DFT results

Mg3BiSb (space group P-1) by r²SCAN+rVV10 => elastic constant C44 15.2 GPa, elastic constant C55 16.8 GPa, elastic constant C66 2.7 GPa, elastic constant C14 5.5 GPa, elastic constant C15 0.4 GPa, elastic constant C16 0.6 GPa
SrBiTaO6 (space group P-31c) by r2SCAN => avg. Bader charge (Sr) 1.72 e, avg. Bader charge (Bi) 2.62 e, avg. Bader charge (Ta) 3.01 e, avg. Bader charge (O) -1.22 e
monoclinic NpNiRbSe3 (space group P21/m) by r²SCAN+rVV10 => Ni-3d N(EF) per eV per Ni atom 0.44, Np-6d N(EF) per eV per Np atom 0.062, Np-5f N(EF) per eV per Np atom 0.72, Se-4p N(EF) per eV per Se atom 0.11
monoclinic SnSr2Se3 (space group C2/c) by r²SCAN+rVV10 => elastic constant C46 -1.4 GPa
monoclinic Re2CuBa4O12 (space group C2/m) by HSE06 => calculated minimum direct band gap 3.20 eV, calculated Eg (with SOC) 3.18 eV
monoclinic UThRb2N4 (space group P2/m) by r²SCAN shifted to the HSE06 gap+SOC => n(589 nm) nearly ⊥ ab 2.26, refractive index at 589 nm for light polarized along b 2.79, refractive index at 589 nm for light polarized at 4° to a 2.83
tetragonal ZnCuLaGe2 (space group I-4m2) by r2SCAN => reflectivity at 450 nm 55 %, reflectivity at 550 nm 52 %, reflectivity at 633 nm 52 %, reflectivity at 650 nm 52 %
tetragonal Rh2MgSc3 (space group P4/mmm) by r2SCAN => (ρλ)_max (worst transport axis) 18.7 ×10⁻¹⁶ Ω m²
AcRuAsH (space group P4/nmm) by r2SCAN => perceptual lightness L* 72, a* value -4, CIE 1976 b* coordinate 0.00, CIELAB chroma C* 4
tetragonal V2PuCaO8 (space group I-4m2) by r2SCAN => formation energy -3.04 eV per atom
tetragonal ordered Mg0.6Zn0.4 (space group P42/mnm) by r2SCAN => shortest Zn–Zn bond length 2.55 Å, Mg–Zn nearest-neighbor distance 2.73 Å
monoclinic Ce2TlCs3Te6 (space group C2/m) by r²SCAN+rVV10 => Cs 5p PDOS per atom integrated over occupied states 6.0, band center ε_5p − E_VBM of occupied Cs states -8.60 eV, Tl 6s PDOS per atom integrated over occupied states 1.9, band center ε_6s − E_VBM of occupied Tl states -4.06 eV, Tl 6p PDOS per atom integrated over occupied states 1.2, Ce 5d PDOS per atom integrated over occupied states 2.1
trigonal La2N (space group P-3m1) by r²SCAN+rVV10 => real part of the dielectric constant at a wavelength of 633 nm -4.4, absorptive part ε2 of the complex permittivity for 633 nm light 9.2
Ag2CuFeF7 (space group C2/c) by r²SCAN+U => electron effective mass along b 9.8 mₑ, conduction-band effective mass at 4° from the a axis 10 mₑ, electron effective mass at 4° from the normal to the ab plane 46 mₑ
V3Mn2Fe (space group P4/mmm) by r2SCAN => spectral position of the reflectivity minimum 700 nm, dip reflectance 47 %
monoclinic MnCdKCl5 (space group C2/c) by r²SCAN+U+rVV10 shifted to the HSE06 gap => refractive index at 589 nm nearly parallel to a* 1.73, refractive index at 589 nm for light polarized along b 1.74, principal refractive index at 589 nm (axis inclined 7° to c) 1.76
Cs3HSe2O8 (space group C2/c) by r2SCAN => energy offset between the first and second valence bands 0.00 eV
trigonal HfLiNaBr6 (space group P-31c) by HSE06 => calculated minimum direct band gap 4.44 eV, calculated Eg (with SOC) 4.20 eV, calculated minimum direct band gap with spin-orbit coupling 4.29 eV
triclinic RhKAs2O7 (space group P-1) by r2SCAN => energy offset between the first and second valence bands 0.07 eV
Mg2TiFeRh4 (space group P4/mmm) by r2SCAN => ε2^inter(3 eV) 21, ε2^inter(5 eV) 8.0
hexagonal Ga2Pt3Y (space group P6/mmm) by r2SCAN => reflectivity at 450 nm 46 %, reflectivity at 550 nm 57 %, reflectivity at 633 nm 57 %, reflectivity at 650 nm 57 %
monoclinic Ga2Zn3Ba4 (space group C2/m) by r2SCAN => bulk modulus of elasticity 24.3 GPa
triclinic ZrCl2 (space group P-1) by r²SCAN+rVV10 => largest spin magnetic moment in an atom-centered sphere 0.17 μ_B
Ni2FeSe3 (space group P21/m) by r²SCAN+rVV10 => Ni–Se nearest-neighbor distance 2.32 Å, Fe–Se nearest-neighbor distance 2.39 Å